First-principles data

| Compound | Symmetry | Case | Method | Remark | Result | observed |
|---|---|---|---|---|---|---|
| Au1 Pt2 | I4/mmm | (110) slab, t_film = 4.0 Å | BEEF-vdW | - | N(E) within ~0.2 eV of EF 1.769 states/eV per atom | - |
| Co4 Cr1 Fe3 Mn3 Si5 | R3m | - | GGA-PBEsol | doubtful | total magnetic moment per atom 0.69 μB per atom | - |
| NbSn2S3Se3 | P3m1 | Te substituting for Se (site 1 of 3), 1 in 12 | r2SCAN+D3(BJ) | - | unit-cell edge length a 3.647 Å; c 18.28 Å; ⟨dNN⟩ (dopant site, 3-fold coordination) 2.823 Å; relative change in mean atomic volume 1.138 % | - |
| Ga1 Hf1 V1 | P4/nmm | (100) slab, t_film = 3.7 Å | HISS | - | theoretical bandgap energy 0.00 eV | - |
| rock salt yttrium(III) nitride | Fm3̄m | - | GGA-PBEsol | - | unit-cell edge length a 4.857 Å | a = 4.877 Å (NaCl type, 296 K) |
| NbMo2 | I4/mmm | (110) surface, 13.4 Å film | GGA-PBEsol | - | work function Φ 4.53 eV | - |
| Fe1 Ge1 Hf1 | I4/mmm | (100) slab, t_film = 5.6 Å | PET-OMat-S (machine-learned potential) | - | surface energy σ 1.93 J m-2 | - |
| Hf1 Sc1 Zr2 | Pnma | tantalum dopant on a zirconium site (TaZr) (site 2 of 2), 1-in-16 replacement | GGA-PBEsol | - | N(E) within ~0.4 eV of EF 1.007 states/eV per atom | - |
| Cr2 S6 Ta1 | P3̄1m | - | r²SCAN | doubtful: it includes the strain energy of another functional's geometry | E_form -0.96 eV/atom | - |
| Be1 N2 O1 Sr3 | P4/mmm | neutral beryllium-site vacancy (VBe), supercell of 28 atoms | r²SCAN | - | average outward breathing displacement of the defect's nearest neighbours 0.292 Å; greatest distance moved by any host atom 0.292 Å | - |
| Cr4 N1 | Fdd2 | (010) slab, t_film = 9.2 Å | PET-OMat-S (machine-learned potential) | - | surface energy σ 2.77 J m-2 | - |
| Ga3 Mg1 Pt3 | R3̄ | (0001) slab, t_film = 11.5 Å | r²SCAN | doubtful | N(E) within ~0.2 eV of EF 0.295 states/eV per atom | - |
| Fe5 Ni1 | C2/m | (010) slab, t_film = 3.6 Å | GGA-PBEsol | not the ground state | surface energy σ 2.90 J m-2 | - |
| Be1 Hg1 S2 | Pmn2₁ | (100) slab, t_film = 3.7 Å | r²SCAN | - | electron affinity χ 3.78 eV | - |
| Ba2 Sb4 Sn2 Sr1 | C2/m | - | r2SCAN+rVV10 | - | N(E) within ~0.2 eV of EF 0.256 states/eV per atom | - |
| Ag1 Pd1 Zr4 | P4/mmm | - | GGA-PBEsol | without LO-TO splitting | highest optical phonon frequency at Γ 225 1/cm | - |
| Bi1 Ge2 Sb3 Te8 | Cm | mercury dopant on an antimony site (HgSb) (site 2 of 3), 1-in-9 replacement | r²SCAN | doubtful: it includes the strain energy of another functional's geometry | ΔE_sub 0.21 eV | - |
| ordered InGaSn₀.₅Ge₀.₅Te₃ | Amm2 | - | r²SCAN | - | N(E) within ~0.4 eV of EF 0.387 states/eV per atom; InGeGaTe₃–InSnGaTe₃ mixing energy (I4mm endmembers as reference) 5.403 meV atom⁻¹ | - |
| germanium monophosphide (GeP) | R3m | sheet, number of layers: 1 | HSE06+D3(BJ) | - | VBM depth below vacuum 6.27 eV | - |
| Ge2 Mg1 O6 Sn1 | C2/c | - | HSE06 | - | theoretical lowest direct bandgap 3.333 eV | - |
| ordered Zr₀.₂Ti₀.₈ | I4/m | (100) slab, t_film = 13.1 Å | r²SCAN | - | surface energy σ 1.82 J m-2 | - |
| As1 Ga3 P1 Sb1 | Cmc2₁ | - | r²SCAN | - | effective mass of electrons 0.10 m_e | - |
| Br2 Cl4 Cs2 Sn1 | I4/mmm | - | N12 | - | theoretical bandgap energy 2.27 eV | - |
| Hf3N4 | C2/m | Zr substituting for Hf (site 2 of 2), 1 in 12 | r²SCAN | doubtful | ΔE_sub 0.18 eV | - |